First-principles data

When an O vacancy near the interface of SiO2 on both polar faces of 4H-SiC (3.1 Å into the amorphous SiO2 from interface 1, the Si face, (0001), of 4H-SiC against SiO2, total charge 0, reaction: Si-Si + NH3 → Si-NH2 + H-Si) is calculated with r2SCAN+rVV10 (remark: one path at one site in one model; the bonds that change differ from those named; an end point may not be fully relaxed; the products have a lower arrangement; not checked against measurements), the formation energy of the final state from the neutral site and gas-phase NH3 is -0.51 eV.